bare θ-TaN(0001), ending in Ta, surface Ta atom (bonded to 3 N, and to Cl of the adsorbate; level with the adsorbate-free surface's top heavy atom; one of 5 alike) beside reacted HfCl4 (split into Cl2Hf (on Ta) and 2 × Cl (on Ta)), coverage 1.12 per nm² by PBEsol ΔSCF on r²SCAN+rVV10 geometries (remark: its lab check passed, but had no case like this; the surface is metastable, as it has a lower form; other products may be lower) → Ta 4f7/2 core-level shift with respect to the substrate line -0.60 eV